Q: What does hybrid DFT (HSE06) give for Ga on Hf's site near the interface of amorphous HfO2 on amorphous InGaZn4O7 (0.4 Å into the amorphous HfO2 from interface 2, at a site bonded to 7 O) (remark: one site in one model; shallow levels aren't counted)?
A: The preferred charge state for a Fermi level at the valence band top of amorphous InGaZn4O7 is 1 e and the thermodynamically stable charge state for EF at the a-InGaZn4O7 CBM is -1 e.